Simulation summary

compound; symmetry; system; theory; remark; result; experiment
KZn2BO3Cl2; R32; S substituting for Cl, 1 in 8; GGA-PBEsol; -; "total spin moment per cell 1.001 Bohr magnetons; maximum atom-resolved spin moment 0.478 Bohr magnetons"; -
TaWSe4; Pmmn; sheet, 1 layer; LDA; -; density of states within about 0.2 eV of the Fermi energy 0.581 states/eV per atom; -
willemite-II Si3N4; I-43d; Ge substituting for Si, 1 in 12; MACE-MPA-0 (machine-learned potential); -; substitution energy 2.50 eV; -
MgCdZn3O5; R3m; -; GGA-PBE; -; "lattice parameter a 3.324 Å; unit-cell parameter c 41.31 Å"; -
CuPt-ordered InAlP2; R3m; Sn substituting for P (next to 3 Al and 1 In), 1 in 14; r²SCAN; doubtful: it includes the strain energy of another functional's geometry; substitution energy 2.55 eV; -
Zn4SSeTe2; Cm; (010) surface, 10.4 Å film; SevenNet-l3i5 (machine-learned potential); -; specific surface energy 0.25 J/m^2; -
SrCaPbSnO6; Cm; -; LAK; doubtful: it includes the strain energy of another functional's geometry; ΔH_f -2.24 eV/atom; -
zirconium oxide; P4_2/nmc; -; HSE; -; calculated E_g 5.70 eV; band gap 5.8 eV (tetragonal)
SrPdCdGa2; Cmme; -; GGA-PBEsol; -; "lattice parameter a 6.230 Å; length of lattice vector b 6.245 Å; unit-cell parameter c 10.88 Å"; -
TiNbCu2; P4mm; -; WC; -; "density of states within about 0.2 eV of the Fermi energy 0.543 states/eV per atom; average band velocity magnitude at E_F 3.541 10⁵ m/s"; -
MoRuN2; P6_3/mmc; -; GGA-PBEsol; -; density of states within about 0.4 eV of the Fermi energy 0.710 states/eV per atom; -
MoSiO4; Cmmm; -; PET-OMAD-S (machine-learned potential); -; "Voigt–Reuss–Hill shear modulus 158.8 GPa; modulus of elasticity (Hill average) 399.8 GPa"; -